DFT results

| crystal | symmetry | case | theory | result |
|---|---|---|---|---|
| Dy2IrAg | P21/m, No. 11 | without spin polarization | r²SCAN | energy of formation -0.7 eV per atom |
| La2Sc3S6 | C2/m, No. 12 | - | r²SCAN | ratio of the second-greatest to the greatest of the three principal plasma energies 0.97; share of sunlight that a flat surface absorbs 59 %; transmittance of daylight through a film 200 nm thick 7 %; plasmonic quality −ε1/ε2 at 555 nm 0.00; reflectance at 555 nm 10 %; contrast of the reflectance between polarisations at 555 nm 3 points |
| TbBiO3(01-12) surface | R3c, No. 161 | - | r²SCAN | surface energy 0.8 J/m² |
| CdZn(CN2)2 | I212121, No. 24 | - | r2SCAN+rVV10 | shear modulus 15 GPa; Young's modulus 41 GPa |
| LuSc5Au6Sb8 | I-4, No. 82 | - | r2SCAN+rVV10 | volume 22 Å³ per atom |
| Hg2TaNbO6 | P1, No. 1 | - | r²SCAN | calculated Kane energy of the transition across the least direct gap 2.87 eV |
| AlVO4 | C2/m, No. 12 | temperature: 300 | HSE06 | lattice thermal conductivity in its best direction at 300 K by the Boltzmann equation in HSE06 17.88 W/(m K); mean lattice thermal conductivity with one isotope of each element at 300 K by the Boltzmann equation in HSE06 13.91 W/(m K); share of the heat-carrying phonons' scattering that is by four-phonon collisions at 300 K by the Boltzmann equation in HSE06 8.3 %; free path beyond which half of the heat is carried at 300 K by the Boltzmann equation in HSE06 50.0 nm; lattice thermal conductivity along a at 300 K by the Boltzmann equation in HSE06 13.90 W/(m K); lattice thermal conductivity along b at 300 K by the Boltzmann equation in HSE06 17.88 W/(m K) |
| CaMg3Ti4O12 | R3 | temperature: 300 | HSE06 | lattice thermal conductivity along c at 300 K by the Boltzmann equation in HSE06 5.85 W/(m K) |
| Ni10Ge2SbO16 | R-3m, No. 166 | - | r²SCAN | largest atomic moment 1.59 μB; magnetisation 0.30 T; size of the spin polarisation at Fermi level 28 %; lead of parallel spins over the best other order -51 meV per magnetic atom |
| TlNdSe2 | R-3m, No. 166 | carriers: holes | a model fitted to full electron-phonon transport (PBEsol, on bands fitted to HSE06's) | best power factor with holes, as a mean over directions, by a model fitted to full matrix elements 3.4 μW/(cm K²) |
| PtSeS | F-43m | - | r2SCAN+rVV10 | bulk modulus 57 GPa |
| Be2ScTaO6 | R-3, No. 148 | - | r²SCAN | net moment 0.0 μB per atom |